{"compound": "ordered Ga0.875Al0.125As", "space_group": "F-43m", "system": "aluminum-site titanium (Ti_{Al}), alloy with an ordered atomic arrangement", "method": "r²SCAN with HSE06 band edges", "remark": "this method missed its lab check", "most positive thermodynamically stable charge state [e]": 1, "lowest thermodynamically stable charge state [e]": -1}
{"compound": "GaAl3P4", "space_group": "P-43m", "system": "Re on Ga's site, an ordered alloy", "method": "DD-RSH-CAM", "most positive thermodynamically stable charge state [e]": 2, "lowest thermodynamically stable charge state [e]": -1}